According to MACE-MPA-0 (machine-learned potential), O$_{4}$SiTi(1 0 0) (space group Pmn2$_{1}$) (8.4 Å film) has a surface energy of 1.3 J/m2. According to PBE+D3(BJ), a sheet of MgSn5O6 (space group Pmm2) (1 layer) (remark: doubtful) has an electron affinity of 2.2 eV. According to DFT-PBEsol, mercury substituting for gold (Hg$_{\mathrm{Au}}$) in AgAuPd$_{2}$Sn$_{2}$ (space group P$\bar{3}$m1) (1 in 6) has a density of states within about 0.4 eV of the Fermi level of 0.307 states/eV per atom. According to DFT-PBEsol, ordered W$_{0.5}$Mo$_{0.5}$S$_{2}$ (space group Cmmm) has a volume of 18 Å³/atom. At the DFT-PBEsol level, rock salt ClNa shows a theoretical widest gap near the Fermi level of 5.021 eV and a theoretical gap between filled and empty levels of 5.021 eV. As measured, ClNa (Fm-3m) has a band gap of 9.0 eV. According to PET-MAD-S 1.6 (machine-learned potential), neutral lead on the sulfur site (Pb$_{\mathrm{S}}$) in CdPb$_{3}$SSe$_{3}$ (space group R3m) (32-atom cell, from the pure elements) has a defect formation energy of 3.1 eV. At the MACE-MPA-0 (machine-learned potential) level, CrSi2-type Ge$_{2}$Nb shows a volume of 16 Å³/atom. At the DFT-PBEsol level, a neutral Zr vacancy in HfTiZr2O8 (space group I-42m) (24-atom cell) shows a net spin moment of the cell of 4 μB and a largest spin moment on one atom of 0.417 μB. According to r2SCAN+rVV10, neutral selenium on the tellurium site (Se$_{\mathrm{Te}}$) (site 4 of 5) in Sb$_{6}$SeTe$_{8}$ (space group Cm) (30-atom cell, from the pure elements) (remark: doubtful: it includes the strain energy of another functional's geometry) has a defect formation energy of -0.1 eV. According to DFT (LDA), Ge$_{3}$Si$_{2}$Sn(11$\bar{2}$0) (space group P3m1) (6.2 Å film, hydrogen-capped) has an ionization energy of 4.6 eV. At the DFT-PBEsol level, BiCsO$_{8}$Re$_{2}$ (space group P$\bar{3}$m1) shows a density of states within about 0.4 eV of the Fermi level of 0.468 states/eV per atom. According to PET-OMAD-S (machine-learned potential), AlInO$_{3}$ (space group P6$_{3}$/mmc) has a volume of 11 Å³/atom.